Simulation summary

With r²SCAN+rVV10, we obtain for C15H14CoN2O4 in P-1 a geometric thickness of one layer (without vdW radii) of 9.47 Å, an interlayer d-spacing of the bulk of 7.11 Å and a closest atomic contact between neighboring layers of 2.10 Å.
Calculations on Ge7Si25(001) in P1 (GeSi3 termination above GeSi3 and 4 Si, from the bulk band edges) with HSE06 yield an ionization energy of 5.18 eV.
Calculations on the (10-10) face of strontium zinc fluoride (Sr4Zn3F14) in P-62m (Zn termination above 2 F) with r2SCAN yield a displacement of surface zinc atoms away from the middle of the slab of -0.54 Å.
Calculations on a random alloy of Ni0.333Mg0.667Ta2O6 in P42/mnm with r²SCAN+U yield a cell volume per atom of 11.4 Å³/atom.
With r²SCAN with HSE06 band edges, we obtain for vanadium substituting for scandium in scandium gallium nitride (ScGa7N8) in Cm (remark: further charges may be stable) an E_ZPL (hole capture, initial charge +1) of 1.70 eV, a d_FC (hole capture, initial charge state +1) of 0.55 eV, an average phonon energy for hole capture in charge state +1 of 81 meV, a lower limit of the Huang-Rhys parameter for hole capture at q = +1 of 6.8, a classical energy barrier for hole capture by multiphonon emission at charge +1 of 0.60 eV and a free-to-bound emission peak (radiative hole capture, initial q = +1) of 1.15 eV.
Calculations on Sb3AsTe6(001) in P2_1/m (Te termination above Sb, Te and Sb, from the bulk band edges) with HSE06 yield a CBM depth below vacuum of 4.40 eV.
With r2SCAN, we obtain for the (110) surface of PdSn3 in Cmce (ending in half a plane of Sn over Pd) a displacement of surface tin atoms away from the middle of the slab of -0.59 Å.
Calculations on Va_Cr⁰ in chromium vanadium molybdenum oxide (CrVMoO7) in P-1 (at the Cr-rich extreme) with r²SCAN+U yield a ΔM_tot of 2 μB.
With r²SCAN with HSE06 band edges, we obtain for Vac_Se in CdAl4As4Se in R3m (at the chemical potential limit most favorable to the defect) (remark: further charges may be stable) a formation energy (charge +2, Fermi level at VBM) of 0.42 eV, a formation energy (charge 0, Fermi level at VBM) of 1.05 eV, a formation energy (charge -1, Fermi level at VBM) of 2.78 eV and a formation energy (charge -2, Fermi level at VBM) of 4.68 eV.
Calculations on the F_O–Si_Hf center in HZO (HfZrO4) in Pc (ordered alloy) with HSE06 (remark: some electrons of F_O–Si_Hf(-3) may be the host's own; another spin is within 0.1 eV) yield a magnetic moment (q = -3) of 0 μB.
With r²SCAN with HSE06 band edges, we obtain for Zr_La in lanthanum molybdenum oxide (La2MoO6) in I4_1/acd (remark: further charges may be stable) an E_ZPL (hole capture, initial charge 0) of 2.95 eV, a d_FC (hole capture, initial charge state 0) of 0.95 eV, an average phonon energy for hole capture in charge state 0 of 74 meV, a classical energy barrier for hole capture by multiphonon emission at charge 0 of 1.06 eV, a free-to-bound emission peak (radiative hole capture, initial q = 0) of 2.00 eV and an emission FWHM at 300 K for hole capture in charge state 0 of 0.66 eV.
With r2SCAN, we obtain for the (100) face of La-Cr-Al compound LaCr4Al8 in I4/mmm (Al termination above Al and 4 Cr) a vacuum work function of 4.52 eV.